[DFT (PBEsol)] In5Au3Sb [No. 44], (010) slab, 7.0 Å thick: density of states within about 0.2 eV of the Fermi energy = 0.416 states/eV per atom
[optB86b-vdW] GaHf6Sb2 [No. 189], (10-10) slab, 19.4 Å thick: density of states within about 0.2 eV of the Fermi energy = 0.731 states/eV per atom
[r2SCAN+D3(BJ)] Pd3NbZr4 [No. 123], (110) slab, 12.0 Å thick: density of states within about 0.2 eV of the Fermi energy = 1.086 states/eV per atom
[DFT-LDA] NbMnCoGa [F-43m], (110) surface, 6.2 Å film: density of states within about 0.2 eV of the Fermi energy = 0.929 states/eV per atom, electron spin polarization in an energy window around EF = -27.77 %, highest spin magnetic moment among all atomic sites = 2.931 μB
[TM] PdTiZr2Te8 [No. 6], two-dimensional structure, 2 ML: density of states within about 0.2 eV of the Fermi energy = 0.328 states/eV per atom
[PBEsol+SOC] MnFe4 [I4/mmm], (001) surface, 7.0 Å film: density of states within about 0.2 eV of the Fermi energy = 1.296 states/eV per atom, highest spin magnetic moment among all atomic sites = 2.890 μB, maximum on-site orbital magnetic moment (absolute value) = 0.074 μB
[HISS+SOC] InPd4Sb3, (010) film, about 11 Å thick (on the ordered crystal's own axes), with P for the outermost Sb: density of states within about 0.2 eV of the Fermi energy = 0.291 states/eV per atom
[DFT (PBEsol)] Ir2MnHf3 [No. 123], (110) slab, 4.6 Å thick (remark: doubtful): density of states within about 0.2 eV of the Fermi energy = 0.870 states/eV per atom, electron spin polarization in an energy window around EF = -23.86 %